Simulation summary

* monoclinic Co2Ir2Ni (space group Cm, monoclinic): TM (remark: doubtful: it includes the strain energy of another functional's geometry) formation energy referenced to the I4/m phases of Ir4Ni and Co4Ni 38.98 meV/atom